Calculated properties

BAlPSb (space group P-4m2); HSE (remark: doubtful); calculated band gap: 0.3 eV